Relaxed structures from a DFT study of Be on Al's site at the Al core of the 90° Shockley partial in AlAs (F-43m)

They can include metastable forms and reference structures, such as a clean host or a free molecule. Learned potentials proposed many of the starting structures, and made any amorphous part.

The defect in the dipole's cell (Al287As288Be, charge -1), relaxed in r2SCAN:
576
Lattice="19.6482 -19.728 0.0167 22.0094 19.728 -0.0284 0 0 16.0645" pbc="T T T"
Al 22.735 -16.023 0.011
As 15.68 -13.551 0.01
Al 18.008 -12.724 0.01
As 10.993 -10.256 0.022
As 17.977 -10.262 0.006
Al 20.3 -9.443 0.005
As 20.338 -6.982 0.005
As 27.228 -7.004 0.002
Al 22.655 -6.159 0.002
Al 29.537 -6.221 0.023
Al 8.619 -6.114 0.012
As 29.603 -3.751 0.019
As 36.276 -3.799 -0.007
As 8.54 -3.661 0.012
As 22.789 -3.695 -0.001
Al 3.819 -2.862 0.009
Al 1.102 0.419 0.013
Al 7.942 0.396 0.033
As 35.473 2.836 0.01
As 21.196 2.872 -0.005
Al 16.684 3.744 -0.008
Al 23.521 3.713 -0.007
Al 37.8 3.716 -0.014
As 30.654 6.123 0.039
As 16.754 6.191 0.007
As 23.636 6.172 0
Al 19.048 6.996 0
Al 25.965 6.992 0.005
Al 32.991 6.986 0.004
As 12.155 9.415 -0.01
As 19.067 9.451 0.007
As 26.002 9.455 0.001
Al 14.456 10.21 0.029
Al 21.366 10.281 -0.003
Al 28.33 10.287 0.012
As 21.323 12.742 -0.007
As 28.303 12.75 -0.006
Al 16.718 13.479 -0.002
Al 23.632 13.569 -0.011
As 23.513 16.028 -0.024
Al 18.883 16.83 -0.022
As 3.436 -0.416 0.07
Al 30.635 3.641 0.1
As 14.429 12.659 0.075
Al 31.918 -3.022 0.231
Al 14.005 0.566 0.195
As 32.474 -0.612 0.744
Al 11.682 0.588 1.333
As 34.777 -0.617 1.751
Al 12.203 -6.049 1.944
As 12.268 -3.572 1.852
Al 14.728 -2.832 1.931
As 28.851 -0.474 1.943
Al 24.368 0.427 1.934
As 10.976 2.914 1.914
As 16.976 -16.84 2.013
Al 19.292 -16.01 2.017
As 19.173 -13.553 2.015
As 26.065 -13.528 1.99
Al 14.481 -12.748 2.019
Al 21.487 -12.733 2.013
As 14.476 -10.269 2.012
As 21.451 -10.275 2.01
As 28.337 -10.281 1.997
Al 30.652 -9.532 2.01
Al 9.833 -9.387 2.034
Al 16.812 -9.427 2.012
Al 23.757 -9.448 2.011
As 30.642 -7.095 2.016
As 16.85 -6.96 2.008
As 23.788 -6.99 2.009
As 9.847 -6.899 2.021
Al 19.187 -6.151 2.013
Al 26.096 -6.187 2.007
As 5.038 -3.666 2.024
As 19.317 -3.691 2.005
As 26.195 -3.723 2.001
Al 35.148 -3.049 2.019
Al 21.655 -2.861 1.999
Al 28.5 -2.935 2.018
As 22.021 -0.41 1.984
Al 17.543 0.399 2.023
Al 39.319 0.436 1.969
As 4.227 2.869 1.998
As 17.769 2.865 2.005
As 24.695 2.878 1.992
Al 34.198 3.596 2.021
Al 20.067 3.7 2.007
Al 27.059 3.684 2.003
Al 6.494 3.75 1.96
Al 13.242 3.775 1.963
As 34.15 6.091 2.003
As 13.298 6.217 2.003
As 20.179 6.162 2.009
As 27.143 6.153 2.009
Al 8.716 7.004 1.956
Al 15.604 6.978 2.014
Al 22.486 6.999 2.009
As 15.612 9.425 2.032
As 22.523 9.462 2.008
As 29.518 9.454 2.021
Al 17.906 10.248 2.015
Al 24.84 10.293 2.008
As 17.867 12.704 2.017
As 24.812 12.757 2.001
Al 20.156 13.546 2.002
Al 27.136 13.598 2.003
As 20.037 16.007 1.987
Al 22.326 16.85 1.983
As 21.987 19.306 1.984
Al 32.932 -6.313 2.124
Al 7.374 -2.792 2.051
As 15.272 -0.427 2.059
Al 4.649 0.422 2.052
Al 29.487 6.97 2.05
As 7.027 -0.344 2.175
As 31.765 2.786 2.155
As 32.889 -3.874 2.267
Al 31.079 0.415 2.478
As 11.799 -0.387 3.667
Al 11.219 -2.761 3.92
As 38.113 -0.422 3.919
Al 27.701 0.417 3.899
Al 35.737 0.421 3.888
Al 9.874 3.771 3.941
As 20.442 -16.849 4.023
Al 22.747 -16.024 4.026
As 15.678 -13.56 4.022
As 22.629 -13.567 4.021
Al 18.006 -12.73 4.021
Al 24.93 -12.745 4.014
As 10.994 -10.268 4.035
As 17.978 -10.269 4.017
As 24.884 -10.292 4.016
Al 27.188 -9.499 4.009
Al 13.32 -9.389 4.014
Al 20.301 -9.45 4.018
As 27.184 -7.057 4.016
As 20.341 -6.99 4.015
As 13.341 -6.904 3.992
Al 29.499 -6.345 4.024
Al 22.655 -6.161 4.014
Al 15.703 -6.113 4.022
Al 8.692 -6.001 4.032
As 29.49 -3.922 4.009
As 36.282 -3.774 4.049
As 22.781 -3.701 4.007
As 15.799 -3.649 4.022
As 8.721 -3.487 4.038
Al 3.8 -2.871 4.023
Al 18.181 -2.856 4.018
Al 25.098 -2.879 4.004
As 3.444 -0.42 4.015
As 25.401 -0.422 3.976
Al 1.125 0.424 3.997
Al 14.099 0.381 4.032
Al 20.916 0.418 4.026
As 28.214 2.841 4.033
As 14.328 2.858 3.964
As 21.211 2.874 4.012
As 35.452 2.863 4.009
As 7.567 3.011 3.995
Al 16.624 3.679 4.005
Al 23.536 3.71 4.004
Al 37.796 3.708 3.986
As 16.723 6.142 4.02
As 9.859 6.221 3.957
As 23.651 6.176 4.011
Al 12.158 7.003 4.005
Al 19.024 6.968 4.016
Al 25.978 7.005 4.014
Al 32.993 6.971 4.019
As 12.15 9.444 4.017
As 19.054 9.427 4.019
As 26.025 9.477 4.013
Al 14.463 10.2 4.047
Al 21.355 10.268 4.015
Al 28.356 10.327 4.021
As 21.315 12.729 4.01
As 28.363 12.812 4.008
Al 16.72 13.494 4.033
Al 23.623 13.56 4.006
As 23.5 16.018 3.993
Al 18.88 16.851 3.986
As 18.579 -0.411 4.077
As 30.649 6.115 4.082
As 14.447 12.638 4.091
Al 30.621 3.633 4.15
Al 31.7 -3.046 4.27
Al 8.051 0.609 4.269
As 31.188 -0.626 4.803
Al 10.374 0.594 5.378
As 28.875 -0.62 5.781
As 34.805 -0.481 5.927
Al 39.301 0.424 5.936
As 10.981 2.932 5.934
As 16.957 -16.849 6.025
Al 19.28 -16.019 6.03
As 19.164 -13.56 6.032
As 26.064 -13.527 6.036
Al 14.515 -12.712 6.031
Al 21.48 -12.742 6.03
As 21.442 -10.282 6.029
As 28.339 -10.282 6.017
As 14.493 -10.245 6.019
Al 23.749 -9.458 6.022
Al 30.649 -9.513 6.044
Al 9.833 -9.394 6.043
Al 16.828 -9.43 6.027
As 16.868 -6.971 6.022
As 23.772 -7.003 6.025
As 9.845 -6.904 6.039
Al 19.203 -6.156 6.025
Al 26.081 -6.217 6.025
Al 12.197 -6.054 6.023
As 26.153 -3.763 6.022
As 5.011 -3.698 6.024
As 19.337 -3.699 6.02
As 12.253 -3.569 6.025
Al 28.462 -3.041 6.006
Al 21.672 -2.866 6.021
Al 35.124 -2.946 6.038
Al 7.33 -2.808 6.029
As 22.039 -0.418 6.028
Al 24.353 0.439 6.004
As 4.218 2.875 6.024
As 17.746 2.862 6.02
As 24.681 2.889 6.02
Al 13.271 3.716 5.981
Al 20.059 3.69 6.016
Al 27.031 3.708 6.019
Al 6.494 3.75 6.029
As 13.291 6.172 6.002
As 20.173 6.155 6.023
As 27.134 6.171 6.029
As 34.197 6.167 6.026
Al 8.719 6.998 5.978
Al 15.594 6.963 6.031
Al 22.484 6.988 6.019
As 22.519 9.452 6.021
As 29.513 9.469 6.036
Al 17.907 10.233 6.028
Al 24.836 10.279 6.02
As 17.876 12.686 6.029
As 24.802 12.741 6.012
Al 20.158 13.552 6.016
Al 27.124 13.575 6.01
As 20.038 16.017 5.997
Al 22.329 16.858 5.999
As 22.003 19.317 5.973
As 30.641 -7.071 6.054
Al 32.941 -6.305 6.111
Al 14.672 -2.797 6.064
As 6.751 -0.41 6.102
Al 4.479 0.412 6.062
Al 17.379 0.412 6.073
Al 34.275 3.704 6.052
Al 29.476 6.992 6.066
As 15.609 9.414 6.053
As 32.907 -3.862 6.198
As 14.995 -0.35 6.185
As 31.943 2.837 6.174
Al 32.592 0.457 6.489
As 10.227 -0.407 7.68
Al 10.851 -2.787 7.95
Al 27.938 0.421 7.917
Al 35.96 0.402 7.888
As 20.432 -16.852 8.04
Al 22.735 -16.023 8.043
As 15.68 -13.551 8.043
As 22.632 -13.561 8.039
Al 18.008 -12.723 8.044
Al 24.924 -12.702 8.03
As 17.976 -10.261 8.044
As 24.897 -10.251 8.031
Al 27.208 -9.461 8.025
Al 13.329 -9.415 8.034
Al 20.3 -9.444 8.039
As 20.338 -6.983 8.04
As 27.228 -7.004 8.034
As 13.37 -6.946 8.012
Al 22.656 -6.159 8.036
Al 15.723 -6.138 8.038
As 36.276 -3.799 8.025
As 15.848 -3.685 8.043
As 22.787 -3.694 8.036
Al 3.82 -2.862 8.043
Al 18.208 -2.873 8.039
Al 25.109 -2.866 8.026
As 18.582 -0.428 8.03
As 25.559 -0.418 7.954
As 38.262 -0.433 7.975
Al 1.101 0.419 8.045
Al 20.896 0.42 8.016
As 35.473 2.836 8.042
As 7.63 2.875 8.01
As 21.198 2.874 8.029
As 28.244 2.862 8.006
As 14.406 3.008 8.018
Al 16.689 3.749 8.034
Al 23.523 3.714 8.027
Al 37.8 3.716 8.018
Al 9.888 3.759 7.951
As 9.855 6.205 7.982
As 16.755 6.194 8.04
As 23.637 6.173 8.032
Al 12.163 6.97 8.013
Al 19.05 6.998 8.034
Al 25.965 6.992 8.038
Al 32.991 6.983 8.038
As 12.155 9.414 8.023
As 19.067 9.452 8.04
As 26.002 9.455 8.034
Al 21.367 10.282 8.03
Al 28.33 10.286 8.046
As 21.324 12.743 8.025
As 28.302 12.75 8.028
Al 16.719 13.479 8.031
Al 23.632 13.569 8.022
As 23.514 16.029 8.009
Al 18.883 16.83 8.01
As 10.991 -10.258 8.056
Al 29.537 -6.222 8.055
Al 8.618 -6.119 8.053
As 29.603 -3.751 8.051
As 8.524 -3.664 8.052
As 3.436 -0.415 8.103
Al 7.937 0.398 8.07
Al 30.635 3.64 8.133
As 30.653 6.122 8.072
Al 14.456 10.209 8.062
As 14.429 12.659 8.107
Al 31.918 -3.021 8.263
Al 13.984 0.604 8.289
As 32.474 -0.612 8.777
Al 11.659 0.595 9.399
As 34.777 -0.617 9.783
As 12.269 -3.57 9.903
As 16.976 -16.84 10.046
Al 19.292 -16.01 10.05
As 19.173 -13.553 10.048
As 26.065 -13.527 10.022
Al 21.487 -12.734 10.046
As 14.476 -10.268 10.05
As 21.451 -10.275 10.044
As 28.337 -10.28 10.029
Al 30.652 -9.532 10.042
Al 23.758 -9.448 10.043
As 30.642 -7.094 10.048
As 23.788 -6.991 10.042
Al 19.187 -6.151 10.049
Al 26.096 -6.187 10.039
Al 12.202 -6.048 9.995
As 26.195 -3.723 10.034
Al 21.655 -2.861 10.042
Al 28.5 -2.935 10.05
As 28.851 -0.474 9.976
As 22.021 -0.41 10.022
Al 24.367 0.427 9.969
Al 39.319 0.436 10.001
As 4.227 2.869 10.03
As 10.972 2.926 9.952
As 17.769 2.865 10.042
As 24.695 2.878 10.025
Al 20.067 3.7 10.043
Al 27.059 3.684 10.036
Al 6.493 3.752 9.995
Al 13.243 3.776 10.013
As 34.15 6.091 10.037
As 13.298 6.218 10.04
As 20.18 6.162 10.043
As 27.143 6.153 10.042
Al 8.716 7.005 9.989
Al 15.604 6.978 10.049
Al 22.486 6.999 10.042
As 22.523 9.462 10.04
Al 17.907 10.248 10.049
Al 24.84 10.293 10.041
As 17.867 12.704 10.049
As 24.812 12.757 10.033
Al 20.156 13.546 10.035
Al 27.136 13.598 10.039
As 20.037 16.007 10.02
Al 22.326 16.851 10.016
As 21.986 19.306 10.016
Al 14.481 -12.747 10.054
Al 9.832 -9.387 10.07
Al 16.812 -9.427 10.055
As 16.85 -6.96 10.067
As 9.846 -6.899 10.059
As 5.036 -3.666 10.06
As 19.317 -3.69 10.065
Al 35.148 -3.049 10.051
Al 7.372 -2.793 10.101
Al 14.729 -2.831 10.075
As 15.271 -0.425 10.102
Al 4.649 0.422 10.086
Al 17.544 0.399 10.075
Al 34.198 3.596 10.054
Al 29.487 6.97 10.083
As 15.612 9.426 10.065
As 29.518 9.454 10.055
Al 32.932 -6.313 10.156
As 7.026 -0.343 10.211
As 31.766 2.786 10.188
As 32.89 -3.874 10.299
Al 31.079 0.415 10.511
As 11.807 -0.392 11.707
Al 27.701 0.417 11.931
Al 35.737 0.421 11.92
Al 24.93 -12.744 12.047
As 24.884 -10.292 12.048
Al 27.188 -9.499 12.041
As 27.185 -7.057 12.048
As 13.344 -6.894 12.035
Al 22.654 -6.161 12.047
As 29.491 -3.922 12.041
As 22.784 -3.701 12.044
Al 25.099 -2.88 12.038
Al 11.255 -2.772 12.008
As 3.443 -0.42 12.048
As 25.402 -0.422 12.009
As 38.113 -0.422 11.951
Al 1.125 0.424 12.03
As 14.331 2.838 12.003
As 21.209 2.871 12.046
As 35.452 2.863 12.041
As 7.565 3.012 12.028
Al 16.62 3.674 12.046
Al 23.533 3.709 12.037
Al 37.796 3.708 12.019
Al 9.87 3.776 11.98
As 9.858 6.225 11.991
As 23.65 6.175 12.044
Al 12.158 7.005 12.041
Al 19.023 6.966 12.049
Al 25.978 7.004 12.047
As 12.15 9.446 12.05
As 26.025 9.477 12.045
Al 21.354 10.267 12.048
As 21.315 12.729 12.042
As 28.364 12.812 12.041
Al 23.622 13.559 12.038
As 23.498 16.018 12.025
Al 18.879 16.851 12.018
As 20.442 -16.85 12.056
Al 22.747 -16.024 12.059
As 15.678 -13.56 12.055
As 22.63 -13.567 12.054
Al 18.006 -12.73 12.054
As 10.996 -10.265 12.069
As 17.979 -10.271 12.054
Al 13.32 -9.376 12.05
Al 20.301 -9.448 12.051
As 20.341 -6.99 12.051
Al 29.499 -6.344 12.056
Al 15.696 -6.055 12.072
Al 8.693 -5.996 12.074
As 36.282 -3.774 12.081
As 8.732 -3.485 12.077
Al 3.797 -2.872 12.058
Al 18.127 -2.863 12.068
As 18.573 -0.419 12.122
Al 14.114 0.348 12.115
Al 20.904 0.414 12.063
As 28.214 2.842 12.066
As 16.723 6.139 12.054
As 30.65 6.116 12.115
Al 32.993 6.975 12.052
As 19.054 9.426 12.052
Al 14.463 10.2 12.08
Al 28.357 10.328 12.055
As 14.447 12.639 12.124
Al 16.72 13.495 12.066
As 15.743 -3.602 12.183
Al 30.621 3.635 12.183
Al 31.701 -3.046 12.302
Al 8.055 0.611 12.304
As 31.188 -0.626 12.836
Al 10.379 0.594 13.412
As 28.876 -0.62 13.813
Al 28.463 -3.041 14.038
As 34.805 -0.48 13.96
Al 24.35 0.439 14.037
Al 39.301 0.424 13.969
As 10.983 2.933 13.966
Al 13.275 3.712 14.012
Al 20.049 3.682 14.049
As 13.292 6.17 14.034
Al 8.718 6.999 14.012
As 24.801 12.74 14.045
Al 20.158 13.552 14.048
Al 27.123 13.575 14.043
As 20.037 16.016 14.03
Al 22.328 16.858 14.031
As 22.002 19.317 14.005
As 16.957 -16.849 14.057
Al 19.28 -16.021 14.062
As 19.165 -13.561 14.065
As 26.063 -13.527 14.069
Al 14.515 -12.709 14.063
Al 21.48 -12.742 14.063
As 21.442 -10.282 14.061
As 28.338 -10.281 14.05
As 14.493 -10.243 14.051
Al 23.749 -9.458 14.054
Al 30.648 -9.511 14.076
Al 9.837 -9.381 14.075
Al 16.826 -9.419 14.059
As 30.64 -7.07 14.086
As 16.864 -6.965 14.054
As 23.772 -7.004 14.057
As 9.859 -6.892 14.072
Al 32.941 -6.305 14.143
Al 26.081 -6.217 14.057
Al 19.194 -6.149 14.057
Al 12.207 -5.99 14.057
As 26.156 -3.763 14.055
As 5.011 -3.698 14.057
As 19.331 -3.696 14.053
As 12.387 -3.524 14.064
Al 21.662 -2.867 14.053
Al 35.124 -2.946 14.07
Al 7.334 -2.812 14.061
Be 14.709 -2.794 14.102
As 6.751 -0.412 14.133
As 22.038 -0.419 14.06
Al 4.481 0.412 14.094
Al 17.323 0.383 14.108
As 17.741 2.842 14.053
As 4.218 2.874 14.057
As 24.681 2.888 14.052
Al 27.031 3.708 14.051
Al 34.275 3.705 14.084
Al 6.493 3.751 14.062
As 20.171 6.149 14.055
As 27.135 6.172 14.061
As 34.198 6.168 14.058
Al 15.593 6.963 14.063
Al 22.481 6.986 14.051
Al 29.477 6.995 14.098
As 15.609 9.414 14.085
As 22.518 9.45 14.053
As 29.517 9.473 14.069
Al 17.907 10.233 14.061
Al 24.835 10.278 14.052
As 17.876 12.686 14.061
As 32.907 -3.862 14.23
As 14.996 -0.497 14.216
As 31.944 2.838 14.206
Al 32.593 0.458 14.521
As 10.225 -0.418 15.704
As 15.793 -3.639 15.946
Al 10.888 -2.803 15.916
Al 27.939 0.422 15.949
Al 35.96 0.402 15.92
As 13.374 -6.939 16.034
As 25.559 -0.418 15.985
As 38.262 -0.433 16.007
Al 20.886 0.417 16.044
As 7.631 2.874 16.042
As 28.244 2.862 16.038
As 14.406 2.987 16.043
Al 9.89 3.757 15.982
As 9.855 6.204 16.015
Al 12.163 6.971 16.043
As 20.432 -16.852 16.073
As 22.632 -13.561 16.071
Al 24.923 -12.702 16.063
As 24.896 -10.252 16.064
Al 27.208 -9.461 16.058
Al 13.329 -9.404 16.062
Al 15.716 -6.082 16.052
Al 18.154 -2.88 16.054
Al 25.109 -2.866 16.056
As 18.577 -0.435 16.051
